Relaxed structures from a DFT study of N on O's site near the interface of amorphous HfO2 on amorphous InGaZn4O7

They can include metastable forms and reference structures, such as a clean host or a free molecule. Learned potentials proposed many of the starting structures, and made any amorphous part.

A periodic cell (Ga11Hf40In11NO156Zn44, charge +3), relaxed in r2SCAN:
263
Lattice="11 0 0 0 11 0 0 0 26.5684" pbc="T T T"
O 4.413 8.611 0.113
O 2.966 6.471 0.641
O 10.978 7.105 0.554
In 1.492 2.494 0.835
O 6.816 8.968 0.858
O 9.744 9.487 0.889
Zn 7.323 7.088 1.046
Zn 0.19 10.772 1.02
O 6.175 5.53 1.304
Zn 2.831 8.373 1.322
Zn 5.885 1.773 1.395
O 1.333 4.459 1.479
In 8.012 10.519 1.536
O 5.151 10.962 1.533
O 1.837 9.932 1.613
Zn 4.406 5.969 1.914
O 10.864 1.558 1.998
Zn 10.191 7.933 2.145
Zn 3.322 0.026 2.207
O 7.767 1.413 2.329
Zn 5.571 9.154 2.399
O 2.606 1.833 2.511
O 5.354 3.222 2.562
O 8.867 4.067 2.616
Zn 6.899 4.304 2.64
Ga 9.296 2.308 2.723
O 8.446 7.228 2.727
O 4.29 7.815 2.772
Zn 1.511 5.147 3.217
O 7.063 9.913 3.571
Zn 0.97 1.81 3.708
In 3.726 3.19 3.747
O 3.457 5.459 3.659
O 0.113 6.421 3.687
In 9.03 5.638 4.003
O 10.251 9.087 4.007
O 3.979 10.524 4.067
Zn 8.185 8.561 4.311
Zn 5.791 0.174 4.357
Ga 3.735 7.177 4.422
O 9.967 1.816 4.47
O 1.73 3.498 4.5
O 7.061 4.846 4.588
O 2.205 8.298 4.647
Ga 0.422 7.85 4.782
Zn 10.147 10.872 4.757
O 5.032 2 5.012
O 1.265 0.285 5.15
Ga 2.713 10.007 5.219
Zn 6.321 3.336 5.428
O 8.266 7.112 5.6
O 4.99 7.406 5.74
O 9.97 4.813 5.769
Zn 0.972 4.606 5.93
Zn 9.508 2.912 6.041
Zn 6.401 6.1 5.976
O 8.933 10.618 6.225
O 5.982 10.818 6.42
O 2.057 6.082 6.552
Zn 4.65 1.277 6.747
Ga 1.226 1.367 6.665
N 0.338 8.24 6.725
O 7.699 2.462 6.77
O 5.223 4.484 6.81
Zn 5.343 8.984 6.812
Ga 7.559 0.584 6.981
O 0.361 2.933 6.968
O 3.298 9.536 6.955
In 9.245 6.184 7.186
Zn 3.609 5.27 7.447
O 2.879 1.222 7.48
O 10.3 8.246 7.473
Zn 2.114 7.695 7.703
O 0.449 0.233 7.915
Zn 9.767 10.336 7.935
O 7.43 5.55 7.956
In 6.473 3.693 8.399
O 6.389 8.384 8.417
O 5.286 1.989 8.463
Ga 2.676 10.526 8.515
O 8.09 0.149 8.748
Zn 0.574 3.908 8.724
O 10.538 5.58 8.696
O 3.579 6.876 8.849
O 2.53 4.165 8.903
O 1.743 9.016 9.108
Zn 3.334 2.43 9.2
Zn 4.523 8.408 9.54
Ga 0.391 1.028 9.609
In 6.643 6.503 9.652
O 4.234 10.312 9.652
O 10.614 2.617 9.851
O 2.156 0.836 9.985
Zn 5.475 0.878 9.997
O 5.31 4.904 10.015
In 7.32 9.482 10.01
O 10.257 10.806 10.333
Zn 8.291 1.464 10.385
O 7.365 3.186 10.362
In 3.262 5.501 10.47
Ga 10.241 5.946 10.464
In 0.235 9.017 10.543
O 8.393 6.171 10.834
O 5.951 8.03 10.922
O 4.205 2.161 10.998
O 0.563 7.071 11.047
O 6.849 0.181 11.13
O 8.897 8.863 11.289
Zn 5.63 3.477 11.425
Zn 8.39 4.319 11.631
In 3.313 10.937 11.623
O 10.392 4.583 11.7
Zn 10.751 2.681 11.855
O 1.622 9.728 12.033
O 2.284 4.554 12.067
O 3.749 6.852 12.112
Zn 9.376 10.614 12.183
O 9.081 1.577 12.253
Zn 2.154 7.898 12.295
Zn 2.783 2.64 12.406
Zn 8.323 7.44 12.549
O 4.744 9.759 12.626
Ga 5.144 7.948 12.728
O 1.031 1.797 12.942
Zn 6.347 10.855 13.045
Zn 0.522 5.449 13.088
O 5.138 4.05 13.192
O 3.729 0.974 13.421
O 6.597 7.018 13.42
O 8.18 4.099 13.527
Zn 3.455 5.115 13.631
O 6.548 1.668 13.796
O 9.569 6.657 13.842
O 1.397 7.067 13.81
O 10.196 9.917 13.778
Zn 0.992 10.865 13.781
Ga 8.297 2.277 13.876
Zn 6.498 5.088 14.003
O 7.241 9.576 14.195
O 2.949 3.202 14.392
Zn 10.761 8.098 14.387
O 10.909 4.239 14.595
Hf 4.811 2.272 14.704
O 4.536 8.176 14.683
Zn 4.058 10.272 14.663
O 2.187 9.677 14.884
Hf 1.136 2.689 14.99
O 9.367 1.493 15.146
Hf 9.286 5.25 15.351
O 3.125 5.735 15.446
Hf 8.774 10.311 15.35
Hf 2.58 7.678 15.492
O 1.03 0.841 15.587
O 7.286 5.875 15.622
Hf 6.536 7.824 15.556
O 4.759 0.681 15.991
O 5.108 3.766 16.047
O 8.482 8.334 16.101
O 8.217 3.717 16.181
O 0.668 7.831 16.178
O 7.543 0.452 16.486
O 10.327 9.933 16.527
O 1.809 3.321 16.794
Hf 1.354 10.289 16.908
O 5.41 6.6 17
O 5.878 9.124 16.972
Hf 3.378 4.628 17.148
O 9.815 6.005 17.125
Hf 8.736 2.042 17.226
O 2.925 8.806 17.2
Hf 6.617 4.705 17.386
Hf 10.123 8.013 17.482
Hf 5.865 0.084 17.655
O 1.985 0.727 18.083
O 10.231 3.488 18.069
O 10.194 0.988 18.236
Hf 4.5 7.933 18.2
O 7.264 2.884 18.32
O 2.983 6.258 18.28
Hf 0.909 2.315 18.513
O 4.9 4.287 18.498
O 0.341 9.402 18.635
O 7.687 5.812 18.733
O 7.538 0.334 18.947
O 8.754 8.679 18.894
O 4.779 9.885 18.961
O 5.108 1.498 19.187
O 2.331 3.823 19.18
Hf 9.56 5.097 19.189
O 0.289 6.854 19.295
Hf 9.381 10.605 19.561
O 5.649 7.413 19.824
Hf 4.196 3.233 20.084
Hf 1.844 5.682 20.078
Hf 7.217 1.993 20.308
Hf 7.674 7.693 20.285
O 8.648 3.644 20.392
Hf 1.084 8.774 20.374
O 0.634 2.001 20.505
O 2.406 10.314 20.542
Hf 4.366 10.976 20.544
O 2.766 7.569 20.6
O 10.956 4.673 20.728
O 8.998 1.128 20.823
O 8.992 6.404 20.923
O 10.889 10.345 21.044
O 5.905 3.416 21.097
O 3.34 1.674 21.166
O 3.576 4.996 21.177
O 8.361 9.52 21.268
O 6.181 0.514 21.404
Hf 10.019 2.739 21.57
Hf 4.699 7.378 21.661
Hf 1.59 0.719 21.822
O 4.716 9.443 21.875
O 6.721 7.983 22.146
O 10.964 7.978 22.055
O 1.414 5.939 22.301
Hf 10.225 5.893 22.458
O 5.752 5.883 22.641
O 7.863 2.52 22.662
Hf 6.6 10.034 22.695
Hf 9.895 9.861 22.837
O 10.848 1.145 22.942
O 1.736 3.247 22.943
Hf 6.551 4.064 22.954
O 1.644 9.713 22.982
Hf 2.96 4.672 23.126
O 10.313 3.937 23.206
O 8.284 5.471 23.424
O 3.575 7.288 23.351
Hf 1.545 7.703 23.456
O 4.632 3.479 23.618
O 8.289 10.869 23.558
O 2.386 0.992 23.758
O 8.854 8.246 23.767
Hf 7.122 7.067 24.073
O 5.726 0.584 24.215
Hf 0.545 2.47 24.477
O 10.976 6.703 24.48
O 6.055 8.879 24.487
Hf 7.766 1.504 24.63
O 10.79 9.663 24.73
Hf 4.065 1.88 24.828
O 2.473 5.675 24.848
Zn 9.142 4.136 24.894
O 7.188 3.569 24.959
Hf 1.849 10.43 24.96
O 9.55 2.092 25.105
O 5.618 6.11 25.252
O 2.159 8.417 25.284
Hf 3.933 7.156 25.439
O 2.401 2.909 25.575
Hf 9.869 8.075 25.62
O 10.989 4.093 25.75
O 3.662 0.021 25.759
O 8.211 6.973 25.889
O 0.837 0.865 26.042
Hf 5.561 10.185 26.018
Zn 5.907 4.39 26.232
O 7.263 0.413 26.314
O 5.108 2.603 26.367
Hf 1.107 5.623 26.391

A periodic cell (Ga11Hf40In11NO156Zn44, charge +4, net moment 1 μB), relaxed in r2SCAN:
263
Lattice="11 0 0 0 11 0 0 0 26.5684" pbc="T T T"
O 4.389 8.577 0.123
O 10.96 7.078 0.54
O 2.944 6.459 0.641
In 1.481 2.468 0.834
O 6.763 8.951 0.916
O 9.735 9.448 0.888
Zn 0.173 10.747 1.03
Zn 7.333 7.097 1.084
O 6.174 5.546 1.297
Zn 5.931 1.75 1.415
Zn 2.84 8.341 1.394
O 1.317 4.435 1.465
O 5.148 10.963 1.518
O 1.838 9.913 1.585
In 8.014 10.478 1.558
Zn 4.412 5.981 1.92
O 10.855 1.539 1.978
Zn 3.318 0.013 2.193
Zn 10.213 7.889 2.17
O 7.781 1.407 2.282
O 2.61 1.808 2.484
O 5.352 3.237 2.475
Zn 5.528 9.147 2.482
O 8.866 4.089 2.65
Ga 9.294 2.329 2.709
Zn 6.898 4.335 2.659
O 8.45 7.203 2.739
O 4.254 7.782 2.858
Zn 1.477 5.138 3.211
O 3.471 5.385 3.572
O 7.072 9.93 3.571
Zn 0.96 1.802 3.707
In 3.728 3.175 3.703
O 0.13 6.489 3.65
O 10.228 9.124 3.965
In 9.034 5.655 4.088
O 4.017 10.519 4.052
Zn 8.168 8.539 4.277
Zn 5.826 0.217 4.365
O 9.946 1.842 4.444
O 1.709 3.481 4.44
Ga 3.678 7.022 4.511
O 7.033 4.918 4.567
O 2.228 8.285 4.748
Zn 10.108 10.902 4.686
Ga 0.418 7.918 4.789
O 5.084 2.038 4.951
O 1.262 0.242 5.119
Ga 2.749 10.016 5.205
Zn 6.407 3.354 5.409
O 8.203 7.182 5.637
O 10.002 4.902 5.84
Zn 0.958 4.601 5.884
O 4.9 7.399 5.867
Zn 9.526 2.985 6.039
Zn 6.439 6.137 6.071
O 2.422 5.872 6.204
O 9.146 10.767 6.349
O 6.08 10.873 6.382
Ga 1.181 1.253 6.669
Zn 4.767 1.392 6.735
O 7.733 2.5 6.75
N 10.937 7.93 6.666
O 5.342 4.416 6.801
Zn 5.486 9.036 6.787
O 0.338 2.823 6.945
Ga 7.681 0.614 7.036
O 3.29 9.57 6.996
O 2.92 1.326 7.33
Zn 3.586 4.803 7.277
In 9.33 6.493 7.316
Zn 2.789 7.514 7.283
Zn 10.014 9.607 7.546
O 0.883 7.985 7.602
O 7.485 5.613 7.938
O 0.686 10.901 7.959
In 6.591 3.702 8.41
O 6.343 8.428 8.43
Ga 2.779 10.752 8.401
O 5.252 2.065 8.497
Zn 0.555 3.811 8.687
O 10.48 5.405 8.691
O 7.713 0.355 8.835
O 2.536 4.166 8.84
O 9.338 8.451 8.929
O 3.455 7.166 9.065
Zn 3.391 2.474 9.27
Ga 0.331 0.869 9.572
In 6.665 6.534 9.629
Zn 4.67 8.528 9.608
O 4.187 10.386 9.606
Zn 5.711 0.75 9.824
O 10.645 2.514 9.823
O 2.139 0.902 9.894
In 7.638 9.442 9.918
O 5.297 4.939 9.972
Zn 8.325 1.462 10.414
O 7.37 3.202 10.395
In 3.255 5.569 10.392
Ga 10.223 5.869 10.411
O 10.117 10.875 10.449
In 10.748 8.886 10.545
O 8.389 6.17 10.87
O 4.184 2.137 11.043
O 0.537 7.041 10.953
O 6.076 8.062 10.958
O 6.918 0.077 11.18
Zn 5.6 3.476 11.373
In 3.272 0.001 11.569
O 1.59 9.654 11.555
Zn 8.374 4.327 11.672
O 10.377 4.557 11.713
O 8.876 8.943 11.659
Zn 10.779 2.665 11.804
O 2.269 4.603 12.005
Zn 2.09 7.9 12.061
O 3.736 6.855 12.159
O 9.075 1.681 12.304
Zn 9.33 10.736 12.331
Zn 2.789 2.709 12.398
Zn 8.218 7.371 12.556
O 4.674 9.787 12.588
Ga 5.13 7.989 12.67
O 1.028 1.853 13.008
Zn 0.541 5.5 13.018
Zn 6.33 10.835 13
O 5.132 4.065 13.159
O 3.687 1.016 13.439
Zn 3.479 5.21 13.546
O 6.513 7.047 13.487
O 8.145 4.157 13.587
O 1.332 7.207 13.704
O 6.523 1.664 13.807
O 9.538 6.682 13.831
Zn 0.929 0.064 13.892
Ga 8.245 2.324 13.878
O 10.197 10.064 13.952
Zn 6.427 5.106 14.072
Zn 10.668 8.173 14.284
O 7.128 9.635 14.339
O 2.961 3.302 14.387
O 10.942 4.319 14.602
Zn 4.061 10.351 14.618
Hf 4.799 2.308 14.677
O 4.504 8.285 14.707
O 2.147 9.858 14.831
Hf 1.17 2.806 15.024
O 9.283 1.534 15.174
Hf 9.267 5.286 15.291
Hf 2.547 7.819 15.318
O 3.066 5.866 15.387
Hf 8.694 10.347 15.426
Hf 6.529 7.883 15.553
O 0.944 0.995 15.748
O 7.283 5.947 15.664
O 4.729 0.741 16.01
O 5.146 3.861 15.989
O 0.571 8.14 16.088
O 8.548 8.379 16.113
O 8.2 3.776 16.208
O 7.491 0.501 16.55
O 1.884 3.434 16.834
O 10.181 10.167 16.873
Hf 1.338 10.309 16.921
O 5.309 6.562 16.992
O 5.881 9.111 17.034
Hf 3.432 4.789 17.078
O 9.844 5.967 17.087
O 2.906 8.811 17.096
Hf 8.721 2.098 17.175
Hf 6.609 4.737 17.376
Hf 10.192 7.921 17.552
Hf 5.791 0.094 17.663
O 2.013 0.698 18.147
O 10.222 3.39 18.11
O 10.175 0.916 18.228
Hf 4.435 7.946 18.171
O 7.244 2.876 18.306
O 2.946 6.285 18.356
Hf 0.991 2.334 18.493
O 4.881 4.296 18.473
O 0.535 9.222 18.623
O 7.69 5.855 18.742
O 8.799 8.592 18.926
O 7.436 0.246 19.002
O 4.652 9.907 18.952
O 5.099 1.514 19.204
Hf 9.556 5.082 19.203
O 0.155 6.672 19.211
O 2.279 3.81 19.281
Hf 9.247 10.54 19.594
O 5.589 7.41 19.806
Hf 4.177 3.266 20.068
Hf 1.78 5.664 20.114
Hf 7.17 1.989 20.271
Hf 7.631 7.614 20.26
O 8.598 3.64 20.399
O 0.581 2.001 20.473
Hf 1.115 8.859 20.456
O 2.394 10.372 20.622
Hf 4.357 10.996 20.565
O 2.682 7.555 20.698
O 8.952 1.142 20.776
O 10.903 4.644 20.768
O 8.921 6.343 20.985
O 10.816 10.354 21.024
O 5.89 3.411 21.1
O 3.331 1.712 21.154
O 3.569 5.015 21.202
O 8.305 9.496 21.255
O 6.16 0.522 21.435
Hf 9.973 2.74 21.567
Hf 4.676 7.33 21.656
Hf 1.564 0.807 21.825
O 4.707 9.417 21.857
O 10.949 7.919 22.022
O 6.697 7.94 22.136
O 1.376 5.863 22.327
Hf 10.182 5.88 22.508
O 5.767 5.849 22.633
O 7.869 2.511 22.708
Hf 6.592 9.986 22.663
Hf 9.921 9.789 22.849
O 1.724 3.15 22.928
O 10.828 1.152 22.961
Hf 6.507 4.022 22.954
O 1.497 9.68 22.966
Hf 2.923 4.615 23.132
O 10.304 3.913 23.221
O 3.573 7.251 23.357
Hf 1.543 7.651 23.431
O 8.249 5.377 23.537
O 8.294 10.808 23.546
O 4.606 3.438 23.61
O 2.451 0.902 23.724
O 8.878 8.153 23.721
Hf 7.096 7.051 24.076
O 5.72 0.576 24.226
Hf 0.511 2.461 24.498
O 10.978 6.685 24.477
O 6.067 8.865 24.485
Hf 7.745 1.409 24.626
Hf 4.046 1.806 24.781
O 2.464 5.628 24.848
O 10.739 9.66 24.766
Zn 9.101 4.077 24.889
O 7.109 3.473 25.01
Hf 1.817 10.395 24.952
O 9.501 2.114 25.141
O 5.596 6.081 25.237
O 2.15 8.396 25.245
Hf 3.905 7.126 25.451
O 2.417 2.856 25.564
Hf 9.854 8.051 25.641
O 10.978 4.072 25.742
O 3.645 10.998 25.771
O 8.168 7.005 25.896
O 0.81 0.848 26.01
Hf 5.545 10.14 26.054
O 7.276 0.337 26.304
O 5.187 2.602 26.341
Zn 5.908 4.423 26.271
Hf 1.097 5.603 26.4

A periodic cell (Ga11Hf40In11NO156Zn44, charge +4, net moment 1 μB), relaxed in r2SCAN:
263
Lattice="11 0 0 0 11 0 0 0 26.5684" pbc="T T T"
O 4.391 8.577 0.113
O 2.946 6.445 0.643
O 10.957 7.098 0.568
In 1.453 2.522 0.823
O 6.731 8.939 0.947
O 9.704 9.464 0.92
Zn 0.103 10.795 1.001
Zn 7.326 7.097 1.11
O 6.144 5.558 1.328
O 1.863 9.976 1.268
Zn 5.927 1.751 1.428
Zn 2.828 8.352 1.4
O 1.272 4.474 1.48
O 5.162 10.965 1.511
In 7.966 10.461 1.612
O 10.837 1.557 1.983
Zn 4.394 6.023 1.987
Zn 3.299 0.042 2.086
Zn 10.191 7.919 2.196
O 7.769 1.4 2.319
O 2.598 1.832 2.446
O 5.356 3.219 2.512
Zn 5.473 9.116 2.518
O 8.857 4.095 2.602
Ga 9.279 2.336 2.717
Zn 6.885 4.33 2.667
O 8.428 7.244 2.764
O 4.137 7.803 2.887
Zn 1.462 5.169 3.221
O 3.442 5.392 3.615
O 6.996 9.908 3.599
Zn 0.965 1.816 3.683
In 3.711 3.184 3.703
O 0.105 6.508 3.697
In 9.045 5.658 4.028
O 10.214 9.149 3.98
O 3.947 10.568 3.974
Zn 5.752 0.21 4.366
O 1.71 3.483 4.439
Zn 8.173 8.615 4.381
O 9.955 1.874 4.459
O 7.082 4.857 4.588
Ga 3.541 7.022 4.629
O 2.121 8.353 4.66
Zn 10.119 10.94 4.695
Ga 0.333 7.942 4.859
O 5.028 2.039 4.993
O 1.263 0.312 5.117
Ga 2.72 10.032 5.166
Zn 6.338 3.357 5.45
O 8.284 7.134 5.625
O 5.002 7.414 5.718
O 10.045 4.873 5.781
Zn 1.075 4.64 5.899
Zn 9.549 2.981 6.047
Zn 6.435 6.136 5.976
O 8.835 10.594 6.08
O 2.383 6.074 6.21
O 5.959 10.858 6.421
Ga 1.22 1.372 6.643
Zn 4.658 1.339 6.747
O 7.736 2.478 6.772
O 5.31 4.495 6.826
N 0.339 8.009 6.842
Zn 5.358 8.996 6.763
O 0.417 2.972 6.943
O 3.311 9.567 6.91
Ga 7.566 0.599 6.958
In 9.314 6.252 7.216
Zn 3.682 5.284 7.435
O 2.877 1.24 7.46
Zn 2.184 7.762 7.625
O 10.28 8.26 7.681
Zn 9.759 10.203 7.714
O 0.368 0.246 7.853
O 7.5 5.572 7.974
In 6.544 3.707 8.402
O 6.383 8.407 8.398
O 5.295 2.033 8.462
Ga 2.746 10.574 8.497
O 8.169 0.116 8.692
Zn 0.587 3.881 8.722
O 10.581 5.542 8.708
O 3.585 6.88 8.816
O 2.546 4.201 8.878
O 1.85 9.087 9.127
Zn 3.341 2.465 9.19
Ga 0.37 1.004 9.549
Zn 4.519 8.436 9.496
In 6.655 6.53 9.624
O 4.28 10.359 9.652
O 10.59 2.594 9.836
O 2.148 0.884 9.953
Zn 5.508 0.929 9.997
O 5.335 4.93 10.03
In 7.341 9.507 9.971
Zn 8.377 1.453 10.336
O 7.389 3.166 10.365
In 0.264 9.037 10.431
O 10.293 10.832 10.412
In 3.28 5.525 10.45
Ga 10.268 5.95 10.451
O 8.412 6.175 10.819
O 5.941 8.05 10.9
O 4.208 2.191 10.993
O 0.559 7.111 11.041
O 6.887 0.204 11.102
O 8.873 8.895 11.308
Zn 5.642 3.495 11.413
Zn 8.418 4.316 11.6
In 3.301 10.952 11.592
O 10.416 4.581 11.692
Zn 10.774 2.666 11.827
O 1.607 9.751 12.036
O 2.297 4.577 12.069
O 3.722 6.872 12.132
Zn 9.419 10.609 12.202
O 9.103 1.583 12.253
Zn 2.1 7.902 12.266
Zn 2.797 2.662 12.399
Zn 8.305 7.43 12.479
O 4.744 9.786 12.631
Ga 5.135 7.97 12.684
O 1.042 1.817 12.972
Zn 6.362 10.871 12.996
Zn 0.575 5.429 13.058
O 5.145 4.069 13.195
O 3.738 1.015 13.399
O 6.591 7.067 13.411
O 8.183 4.116 13.515
Zn 3.468 5.141 13.639
O 6.546 1.676 13.781
Ga 8.292 2.283 13.824
O 9.533 6.662 13.8
O 1.349 7.095 13.824
Zn 1.009 10.888 13.761
O 10.18 9.971 13.874
Zn 6.502 5.132 13.97
Zn 10.683 8.109 14.335
O 7.172 9.627 14.28
O 2.957 3.233 14.406
O 10.93 4.242 14.585
Zn 4.093 10.32 14.625
Hf 4.818 2.297 14.691
O 4.53 8.185 14.691
O 2.227 9.764 14.883
Hf 1.148 2.696 14.989
O 9.324 1.519 15.144
Hf 9.278 5.251 15.268
Hf 2.59 7.746 15.419
Hf 8.725 10.34 15.381
O 3.093 5.787 15.465
Hf 6.557 7.857 15.537
O 0.971 0.86 15.639
O 7.287 5.909 15.607
O 4.754 0.707 15.989
O 5.112 3.799 16.048
O 0.594 8.132 16.126
O 8.562 8.362 16.082
O 8.204 3.75 16.18
O 7.505 0.492 16.503
O 1.838 3.33 16.811
O 10.184 10.14 16.841
Hf 1.341 10.268 16.897
O 9.859 5.95 17.05
O 5.406 6.583 17.005
O 5.895 9.114 16.994
Hf 3.391 4.667 17.147
Hf 8.722 2.077 17.166
O 2.922 8.763 17.168
Hf 6.614 4.732 17.364
Hf 10.177 7.904 17.556
Hf 5.829 0.08 17.654
O 2.008 0.669 18.116
O 10.224 3.367 18.111
O 10.198 0.903 18.198
Hf 4.494 7.923 18.189
O 7.265 2.874 18.302
O 2.98 6.252 18.353
Hf 0.989 2.295 18.504
O 4.91 4.296 18.504
O 7.723 5.833 18.729
O 0.475 9.238 18.651
O 8.781 8.59 18.911
O 7.491 0.259 18.966
O 4.717 9.885 18.96
O 5.119 1.498 19.198
O 2.329 3.802 19.207
Hf 9.576 5.057 19.2
O 0.173 6.656 19.192
Hf 9.297 10.523 19.596
O 5.625 7.388 19.827
Hf 4.207 3.245 20.088
Hf 1.809 5.654 20.105
Hf 7.206 1.981 20.267
Hf 7.662 7.608 20.279
O 8.626 3.63 20.405
O 0.624 1.982 20.488
Hf 1.134 8.848 20.455
O 2.424 10.349 20.644
Hf 4.389 10.98 20.567
O 2.708 7.539 20.687
O 8.989 1.135 20.763
O 10.943 4.626 20.755
O 8.956 6.331 20.985
O 10.854 10.351 21.046
O 5.92 3.398 21.104
O 3.363 1.688 21.176
O 3.564 4.973 21.205
O 8.345 9.488 21.253
O 6.199 0.506 21.418
Hf 10.008 2.73 21.572
Hf 4.703 7.339 21.676
Hf 1.593 0.782 21.865
O 4.74 9.416 21.869
O 10.978 7.921 22.028
O 6.729 7.941 22.148
O 1.394 5.862 22.331
Hf 10.211 5.877 22.515
O 5.786 5.847 22.632
O 7.893 2.51 22.713
Hf 6.634 9.988 22.671
O 1.74 3.125 22.915
Hf 9.969 9.796 22.882
O 10.836 1.151 22.962
Hf 6.53 4.019 22.962
O 1.49 9.69 23.029
Hf 2.926 4.597 23.14
O 10.328 3.917 23.218
O 3.596 7.267 23.369
Hf 1.567 7.652 23.448
O 8.273 5.381 23.55
O 8.327 10.817 23.547
O 4.624 3.437 23.608
O 8.904 8.163 23.738
O 2.433 0.894 23.783
Hf 7.12 7.053 24.093
O 5.749 0.582 24.219
Hf 0.534 2.451 24.499
O 10.988 6.691 24.495
O 6.108 8.873 24.489
Hf 7.759 1.405 24.641
Hf 4.062 1.811 24.788
O 2.465 5.632 24.839
O 10.739 9.687 24.825
Zn 9.124 4.075 24.89
O 7.124 3.475 25.02
O 9.516 2.125 25.143
Hf 1.837 10.386 25.063
O 5.615 6.079 25.241
O 2.147 8.366 25.269
Hf 3.914 7.111 25.468
O 2.447 2.876 25.563
O 0.011 4.071 25.744
Hf 9.857 8.064 25.666
O 3.689 0.013 25.781
O 8.169 7.018 25.919
O 0.801 0.898 26.015
Hf 5.57 10.132 26.063
O 7.305 0.321 26.315
O 5.21 2.606 26.348
Zn 5.915 4.431 26.288
Hf 1.098 5.636 26.399
